Crystal, Space group, Case, Theory, Remark, Result, experimental value
ordered Mg0.25Zn0.75Te, "P-43m, cubic", "point defect H(i)[0], 32-atom cell, from the pure elements", PBE, -, ΔE_f 1.73 eV, -
InAlO3, "R3c, rhombohedral", "(11-20) surface, 7.7 Å film", WC, -, electron affinity 4.76 eV, -
Al2In6N7As, "Cm, monoclinic", "point defect Pb(In) (site 5 of 6), 1 in 12", PBE, -, energy of substitution 1.92 eV, -
GaTe, -, "point defect V(Te)[0] in a sheet, 36-atom cell", r2SCAN, doubtful, IP 5.41 eV, -
Al5P2As2Sb, Imm2, "Si substituting for P (site 1 of 2), 1 in 6", PBEsol, doubtful, total magnetic moment per cell 0.436 μB; maximum atom-resolved spin moment 0.049 μB, -
NbTiO4, "I-4m2, tetragonal", "(100) surface, 7.9 Å film", PBE, -, maximum atom-resolved spin moment 0.000 μB, -
ordered Cd0.25Hg0.5Zn0.25S, "Cm, monoclinic", "(010) surface, 8.2 Å film", PBE+D4, doubtful: it includes the strain energy of another functional's geometry, surface energy per unit area 0.42 J/m2, -
zinc-blende SiGe, F-43m, -, HSEsol, -, computed lowest direct band-gap energy E_dir 2.454 eV, -
Te5Se, C2, "Sb substituting for Se, 1 in 6", r2SCAN, -, energy of substitution 0.22 eV, -
ordered MnSi0.5Ge0.5, "P21, monoclinic", "(100) surface, 4.6 Å film", PBEsol, -, net magnetic moment μ 1.12 Bohr magnetons per atom, -
TiGe3O8, Imm2, -, MACE-MPA-0 (machine-learned potential), -, atomic volume 11.4 Å³ per atom, -
ordered Ga0.5Al0.5Sb, "Cm, monoclinic", -, PET-MAD-S 1.6 (machine-learned potential), -, Voigt–Reuss–Hill shear modulus 26.82 GPa; Hill Young's modulus E_H 68.24 GPa, -
B6As, R-3m, -, PBE, -, unit-cell edge length a 6.158 Å; unit-cell edge length c 11.92 Å, "a = 6.142, c = 11.892 Å (rhombohedral, hexagonal axes)"
Co2GeSi, P21, "(100) surface, 13.4 Å film", PBEsol, -, WF 4.59 eV, -
VReS4, -, sheet, LDA, -, IP 5.86 eV, -
ZrSnSe4, P2/m, -, LDA, -, minimum optical phonon frequency ω_min at the Γ point (imaginary modes negative) 42.64 1/cm, -